Calculated properties

* BiAsO3 in P21/c: r²SCAN+rVV10 magnitude of CQ(As) 202 MHz, highest As NQR frequency 101 MHz
* Rb2Ag2ZrS4 in C222: r²SCAN+rVV10 magnitude of CQ(Zr) 0.262 MHz, highest Zr NQR frequency 0.071 MHz, Vzz at the S nucleus 5.63 ×10²¹ V/m², asymmetry parameter of the electric field gradient at S 0.60, magnitude of CQ(S) 9.45 MHz, highest S NQR frequency 5.00 MHz
* LaPdAl₅ in No. 123: r2SCAN meta-GGA magnitude of CQ(Pd) 28.4 MHz, highest Pd NQR frequency 8.53 MHz
* Ni₈In₂Bi in No. 123: r2SCAN meta-GGA magnitude of CQ(Bi) 227 MHz, highest Bi NQR frequency 37.9 MHz
* Hf₄NiAs in No. 97: r2SCAN meta-GGA magnitude of CQ(Ni) 4.56 MHz, highest Ni NQR frequency 2.28 MHz, Vzz at the As nucleus 9.37 ×10²¹ V/m², asymmetry parameter of the electric field gradient at As 0.00, magnitude of CQ(As) 70.4 MHz, highest As NQR frequency 35.2 MHz
* LuCuS₂ in No. 156: r2SCAN meta-GGA magnitude of CQ(Cu) 8.54 MHz, highest Cu NQR frequency 4.27 MHz
* CsLiZn₂H₆ in No. 15: r2SCAN meta-GGA magnitude of CQ(Li) 0.095 MHz, highest Li NQR frequency 0.051 MHz, Vzz at the Zn nucleus -7.96 ×10²¹ V/m², asymmetry parameter of the electric field gradient at Zn 0.43, magnitude of CQ(Zn) 23.5 MHz, highest Zn NQR frequency 6.81 MHz
* DyNi₂B₂C in No. 139: r2SCAN meta-GGA magnitude of CQ(B) 1.21 MHz, highest B NQR frequency 0.607 MHz, Vzz at the C nucleus -1.70 ×10²¹ V/m², asymmetry parameter of the electric field gradient at C 0.00